{"formula": "ordered PdIn0.5Al0.5", "sg": "P4/mmm", "xc": "r²SCAN", "electron occupation of the 3p subshell per aluminum atom": 2.1, "occupied Al 3p band center relative to the Fermi level [eV]": -4.21}
{"formula": "Ca2Mg3Ir2Ga", "sg": "Cm", "xc": "r²SCAN", "electron occupation of the 5d subshell per iridium atom": 8.7, "occupied Ir 5d band center relative to the Fermi level [eV]": -2.27, "electron occupation of the 4s subshell per gallium atom": 1.5, "occupied Ga 4s band center relative to the Fermi level [eV]": -6.59, "electron occupation of the 4p subshell per gallium atom": 2.7, "occupied Ga 4p band center relative to the Fermi level [eV]": -2.99}
{"formula": "CaLa5Y4", "sg": "P4/mmm", "xc": "r²SCAN", "electron occupation of the 5d subshell per lanthanum atom": 2.5, "occupied La 5d band center relative to the Fermi level [eV]": -0.91, "electron occupation of the 4f subshell per lanthanum atom": 0.1, "occupied La 4f band center relative to the Fermi level [eV]": -0.57, "electron occupation of the 4d subshell per yttrium atom": 1.8, "occupied Y 4d band center relative to the Fermi level [eV]": -0.82}
{"formula": "YScMg2Ag4", "sg": "R-3m", "xc": "r²SCAN", "electron occupation of the 4d subshell per yttrium atom": 2.5, "occupied Y 4d band center relative to the Fermi level [eV]": -1.93, "electron occupation of the 3d subshell per scandium atom": 2.0, "occupied Sc 3d band center relative to the Fermi level [eV]": -1.66, "electron occupation of the 4d subshell per silver atom": 9.8, "occupied Ag 4d band center relative to the Fermi level [eV]": -5.23}
{"formula": "La2Sc3Sn4", "sg": "P2_1/c", "xc": "r²SCAN", "electron occupation of the 5d subshell per lanthanum atom": 2.2, "occupied La 5d band center relative to the Fermi level [eV]": -2.01, "electron occupation of the 4f subshell per lanthanum atom": 0.1, "occupied La 4f band center relative to the Fermi level [eV]": -1.30, "electron occupation of the 3d subshell per scandium atom": 1.7, "occupied Sc 3d band center relative to the Fermi level [eV]": -1.41}
{"formula": "Zn3V2Si4O14", "sg": "C2/c", "xc": "r²SCAN+U", "electron occupation of the 2p subshell per oxygen atom": 5.2, "occupied O 2p band centre relative to the VBM [eV]": -4.96}
{"formula": "Mn2FeTa6O18", "sg": "C2/m", "xc": "r²SCAN+U", "electron occupation of the 3d subshell per manganese atom": 5.1, "occupied Mn 3d band centre relative to the VBM [eV]": -2.42, "electron occupation of the 3d subshell per iron atom": 6.1, "occupied Fe 3d band centre relative to the VBM [eV]": -3.27, "electron occupation of the 5d subshell per tantalum atom": 2.3, "occupied Ta 5d band centre relative to the VBM [eV]": -5.31}
{"formula": "RhBi3", "sg": "Im-3", "xc": "r²SCAN+rVV10", "electron occupation of the 4d subshell per rhodium atom": 8.4, "occupied Rh 4d band center relative to the Fermi level [eV]": -2.51, "electron occupation of the 6s subshell per bismuth atom": 1.8, "occupied Bi 6s band center relative to the Fermi level [eV]": -10.80, "electron occupation of the 6p subshell per bismuth atom": 3.1, "occupied Bi 6p band center relative to the Fermi level [eV]": -2.66}
{"formula": "LiAg3Pt2O6", "sg": "C2/m", "xc": "r²SCAN", "electron occupation of the 4d subshell per silver atom": 9.7, "occupied Ag 4d band centre relative to the VBM [eV]": -3.37, "electron occupation of the 5d subshell per platinum atom": 7.6, "occupied Pt 5d band centre relative to the VBM [eV]": -3.74, "electron occupation of the 2p subshell per oxygen atom": 5.0, "occupied O 2p band centre relative to the VBM [eV]": -4.01}
{"formula": "BeIBr", "sg": "Ima2", "xc": "r²SCAN+rVV10", "electron occupation of the 5p subshell per iodine atom": 5.1, "occupied I 5p band centre relative to the VBM [eV]": -1.34, "electron occupation of the 4p subshell per bromine atom": 5.2, "occupied Br 4p band centre relative to the VBM [eV]": -2.47}
{"formula": "CeGdCu2O2Te2", "sg": "P4mm", "xc": "r²SCAN", "electron occupation of the 5d subshell per cerium atom": 1.3, "occupied Ce 5d band centre relative to the VBM [eV]": -4.92, "electron occupation of the 4f subshell per cerium atom": 1.2, "occupied Ce 4f band centre relative to the VBM [eV]": -0.44, "electron occupation of the 5d subshell per gadolinium atom": 1.3, "occupied Gd 5d band centre relative to the VBM [eV]": -4.94}
{"formula": "V2PtGe", "sg": "P4/mmm", "xc": "r²SCAN", "electron occupation of the 4p subshell per germanium atom": 3.1, "occupied Ge 4p band center relative to the Fermi level [eV]": -4.31}
{"formula": "YFe2SiP", "sg": "I4mm", "xc": "r²SCAN", "electron occupation of the 4d subshell per yttrium atom": 2.3, "occupied Y 4d band center relative to the Fermi level [eV]": -3.22, "electron occupation of the 3d subshell per iron atom": 6.9, "occupied Fe 3d band center relative to the Fermi level [eV]": -2.50, "electron occupation of the 3p subshell per silicon atom": 3.1, "occupied Si 3p band center relative to the Fermi level [eV]": -3.85}
{"formula": "ordered In1.75Ga0.25Sn", "sg": "C2/m", "xc": "r²SCAN", "electron occupation of the 4p subshell per gallium atom": 2.0, "occupied Ga 4p band center relative to the Fermi level [eV]": -3.15, "electron occupation of the 5s subshell per tin atom": 1.5, "occupied Sn 5s band center relative to the Fermi level [eV]": -6.72, "electron occupation of the 5p subshell per tin atom": 2.4, "occupied Sn 5p band center relative to the Fermi level [eV]": -2.75}
{"formula": "Cu2NiPSe4", "sg": "P1", "xc": "r²SCAN", "electron occupation of the 3d subshell per copper atom": 9.7, "occupied Cu 3d band center relative to the Fermi level [eV]": -2.67, "electron occupation of the 3d subshell per nickel atom": 8.8, "occupied Ni 3d band center relative to the Fermi level [eV]": -2.13, "electron occupation of the 3p subshell per phosphorus atom": 3.0, "electron occupation of the 4p subshell per selenium atom": 4.6}
{"formula": "Cd2PtO4", "sg": "Pbam", "xc": "r²SCAN", "electron occupation of the 4d subshell per cadmium atom": 9.9, "occupied Cd 4d band centre relative to the VBM [eV]": -7.44, "electron occupation of the 5d subshell per platinum atom": 7.6, "occupied Pt 5d band centre relative to the VBM [eV]": -3.70, "electron occupation of the 2p subshell per oxygen atom": 5.1, "occupied O 2p band centre relative to the VBM [eV]": -3.61}
{"formula": "Y6Pd2C", "sg": "P2_1/c", "xc": "r²SCAN", "electron occupation of the 4d subshell per yttrium atom": 1.9, "occupied Y 4d band center relative to the Fermi level [eV]": -1.70, "electron occupation of the 4d subshell per palladium atom": 9.2, "occupied Pd 4d band center relative to the Fermi level [eV]": -3.49, "electron occupation of the 2p subshell per carbon atom": 3.4, "occupied C 2p band center relative to the Fermi level [eV]": -2.24}
{"formula": "CsTlSiSe3", "sg": "P-1", "xc": "r²SCAN+rVV10", "electron occupation of the 5p subshell per cesium atom": 6.0, "occupied Cs 5p band centre relative to the VBM [eV]": -7.91, "electron occupation of the 6s subshell per thallium atom": 1.9, "occupied Tl 6s band centre relative to the VBM [eV]": -4.06, "electron occupation of the 6p subshell per thallium atom": 1.0, "electron occupation of the 3p subshell per silicon atom": 2.3}
{"formula": "La3Rh4Zn7", "sg": "C2/m", "xc": "r²SCAN", "electron occupation of the 5d subshell per lanthanum atom": 2.5, "occupied La 5d band center relative to the Fermi level [eV]": -2.59, "electron occupation of the 4f subshell per lanthanum atom": 0.2, "occupied La 4f band center relative to the Fermi level [eV]": -1.81, "electron occupation of the 4d subshell per rhodium atom": 8.6, "occupied Rh 4d band center relative to the Fermi level [eV]": -2.32}
{"formula": "MgInMoF6", "sg": "P-31c", "xc": "r²SCAN+U", "electron occupation of the 5s subshell per indium atom": 1.9, "occupied In 5s band centre relative to the VBM [eV]": -1.19, "electron occupation of the 5p subshell per indium atom": 0.3, "occupied In 5p band centre relative to the VBM [eV]": -4.88, "electron occupation of the 4d subshell per molybdenum atom": 3.9, "occupied Mo 4d band centre relative to the VBM [eV]": -2.79}
{"formula": "Li4Ca3Sn2N6", "sg": "C2/m", "xc": "r²SCAN", "electron occupation of the 5s subshell per tin atom": 1.0, "occupied Sn 5s band centre relative to the VBM [eV]": -8.20, "electron occupation of the 5p subshell per tin atom": 1.3, "occupied Sn 5p band centre relative to the VBM [eV]": -3.08, "electron occupation of the 2p subshell per nitrogen atom": 4.6, "occupied N 2p band centre relative to the VBM [eV]": -1.64}
{"formula": "ScZn5", "sg": "P6/mmm", "xc": "r²SCAN", "electron occupation of the 3d subshell per scandium atom": 2.3, "occupied Sc 3d band center relative to the Fermi level [eV]": -1.64, "electron occupation of the 3d subshell per zinc atom": 10, "occupied Zn 3d band center relative to the Fermi level [eV]": -7.86}
{"formula": "K2CaTa2O7", "sg": "I4/mmm", "xc": "r²SCAN", "electron occupation of the 3p subshell per potassium atom": 6.0, "occupied K 3p band centre relative to the VBM [eV]": -11.92, "electron occupation of the 5d subshell per tantalum atom": 2.4, "occupied Ta 5d band centre relative to the VBM [eV]": -3.79, "electron occupation of the 2p subshell per oxygen atom": 5.0, "occupied O 2p band centre relative to the VBM [eV]": -2.27}
{"formula": "Ba2OTe", "sg": "Cmcm", "xc": "r²SCAN+rVV10", "electron occupation of the 5p subshell per barium atom": 5.9, "occupied Ba 5p band centre relative to the VBM [eV]": -12.06, "electron occupation of the 2p subshell per oxygen atom": 5.4, "occupied O 2p band centre relative to the VBM [eV]": -1.37, "electron occupation of the 5s subshell per tellurium atom": 1.9, "occupied Te 5s band centre relative to the VBM [eV]": -9.49}
{"formula": "ZnNiCr4S8", "sg": "F-43m", "xc": "r²SCAN", "electron occupation of the 3d subshell per zinc atom": 10, "occupied Zn 3d band centre relative to the VBM [eV]": -7.07, "electron occupation of the 3d subshell per nickel atom": 8.5, "occupied Ni 3d band centre relative to the VBM [eV]": -2.71, "electron occupation of the 3d subshell per chromium atom": 4.7, "occupied Cr 3d band centre relative to the VBM [eV]": -2.44}
{"formula": "Am3SbO3", "sg": "C2/m", "xc": "r²SCAN", "electron occupation of the 5p subshell per antimony atom": 3.4, "occupied Sb 5p band center relative to the Fermi level [eV]": -1.86, "electron occupation of the 2p subshell per oxygen atom": 4.7, "occupied O 2p band center relative to the Fermi level [eV]": -4.61}
{"formula": "ordered Hf0.875Ti0.125O2", "sg": "P-1", "xc": "r²SCAN", "electron occupation of the 5d subshell per hafnium atom": 1.7, "occupied Hf 5d band centre relative to the VBM [eV]": -3.45, "electron occupation of the 3d subshell per titanium atom": 1.9, "occupied Ti 3d band centre relative to the VBM [eV]": -3.13, "electron occupation of the 2p subshell per oxygen atom": 4.9, "occupied O 2p band centre relative to the VBM [eV]": -2.44}
{"formula": "C2H7CoO8P", "sg": "P2_1/c", "xc": "r²SCAN+U+rVV10", "electron occupation of the 3d subshell per cobalt atom": 7.2, "occupied Co 3d band centre relative to the VBM [eV]": -2.09, "electron occupation of the 1s subshell per hydrogen atom": 0.4, "occupied H 1s band centre relative to the VBM [eV]": -7.35, "electron occupation of the 2p subshell per carbon atom": 2.2, "occupied C 2p band centre relative to the VBM [eV]": -5.94}
{"formula": "C13H13BrO3", "sg": "Cc", "xc": "r²SCAN+rVV10", "electron occupation of the 2p subshell per carbon atom": 2.8, "occupied C 2p band centre relative to the VBM [eV]": -4.88, "electron occupation of the 1s subshell per hydrogen atom": 0.7, "occupied H 1s band centre relative to the VBM [eV]": -5.56, "electron occupation of the 2p subshell per oxygen atom": 4.4, "occupied O 2p band centre relative to the VBM [eV]": -3.87}
{"formula": "Bi(SO3)F", "sg": "P2_1/m", "xc": "r²SCAN", "electron occupation of the 6s subshell per bismuth atom": 1.9, "occupied Bi 6s band centre relative to the VBM [eV]": -8.43, "electron occupation of the 6p subshell per bismuth atom": 1.1, "occupied Bi 6p band centre relative to the VBM [eV]": -4.97, "electron occupation of the 3p subshell per sulfur atom": 2.1, "occupied S 3p band centre relative to the VBM [eV]": -5.23}
{"formula": "Ni2IrSb6", "sg": "P-31m", "xc": "r²SCAN", "electron occupation of the 3d subshell per nickel atom": 8.9, "occupied Ni 3d band center relative to the Fermi level [eV]": -2.44, "electron occupation of the 5d subshell per iridium atom": 8.2, "occupied Ir 5d band center relative to the Fermi level [eV]": -2.88, "electron occupation of the 5s subshell per antimony atom": 1.7, "occupied Sb 5s band center relative to the Fermi level [eV]": -9.34}
{"formula": "ThPt2Ge2", "sg": "P4/nmm", "xc": "r²SCAN", "electron occupation of the 6d subshell per thorium atom": 2.8, "occupied Th 6d band center relative to the Fermi level [eV]": -2.97, "electron occupation of the 5f subshell per thorium atom": 0.6, "occupied Th 5f band center relative to the Fermi level [eV]": -2.11, "electron occupation of the 5d subshell per platinum atom": 8.9, "occupied Pt 5d band center relative to the Fermi level [eV]": -4.16}